First-principles data

- La₂MnN₃ (Immm): r2SCAN meta-GGA C44 103 GPa, C55 66.8 GPa, C66 77.0 GPa
- Y₂Fe₇ (R3̄m): r2SCAN meta-GGA C11 178 GPa, C12 66.4 GPa, C13 70.4 GPa, C33 214 GPa, C44 48.2 GPa, C14 3.1 GPa
- PdPtCuGa (Pmmm): r2SCAN meta-GGA C44 93.5 GPa, C55 90.8 GPa, C66 85.8 GPa
- Mn₃PdP₂ (Pmc2₁): r2SCAN meta-GGA C44 50.5 GPa, C55 47.1 GPa, C66 48.3 GPa
- La₃MgFe₈ (R3m): r2SCAN meta-GGA C11 137 GPa, C12 57.9 GPa, C13 49.9 GPa, C33 152 GPa, C44 34.5 GPa, C14 -9.5 GPa
- C₆H₆KNaO₇ (P1̄): r²SCAN+rVV10 C24 8.8 GPa, C25 6.8 GPa, C26 9.3 GPa, C34 10.9 GPa, C35 6.9 GPa, C36 9.5 GPa
- BiInS₂ (C2/m): r²SCAN+rVV10 C44 25.9 GPa, C55 6.4 GPa, C66 2.7 GPa, C15 14.6 GPa, C25 -1.0 GPa, C35 2.7 GPa
- K₃NdV₂O₈ (P2₁/m): r2SCAN meta-GGA (remark: elastically unstable) C46 -3.5 GPa